DFT results

According to r2SCAN, PdHf₈Ge₄Te₈ in R3m, #160 has an average volume per atom of 26.4 Å^3/atom. At the r2SCAN+rVV10 level, BaHfSe₃ in Cmcm, #63 shows an average volume per atom of 27.0 Å^3/atom. At the r2SCAN level, MgMnW3N5 in P3m1 shows an average volume per atom of 9.9 Å^3/atom. According to r2SCAN+rVV10, BaY₆ThON₇ in P4/mmm, #123 has an average volume per atom of 15.8 Å^3/atom. According to r2SCAN, NbVAl₂Si₂ in C2, #5 has an average volume per atom of 14.7 Å^3/atom. According to r2SCAN+rVV10, Mg3W4Se4S4Cl6 in P3 has an average volume per atom of 21.6 Å^3/atom. According to r2SCAN, PdSn₃V₁₆O₄₈ in P2, #3 has an average volume per atom of 14.5 Å^3/atom. At the r2SCAN level, Pb₁₆HTe₁₆ in I4mm, #107 (spin polarization neglected) shows an average volume per atom of 34.3 Å^3/atom. According to r2SCAN, ordered OsGe₀.₂₅Si₁.₇₅ in Cc, #9 has an average volume per atom of 14.3 Å^3/atom. At the r2SCAN level, Sc₆Hf₂N₇ in Fm-3m, #225 shows an average volume per atom of 12.2 Å^3/atom. At the r2SCAN+rVV10 level, BaTiN₂ in Cmce, #64 shows an average volume per atom of 17.6 Å^3/atom. At the r2SCAN level, Ti6Ta3C6Sb2Cl4 in C2/m shows an average volume per atom of 14.8 Å^3/atom.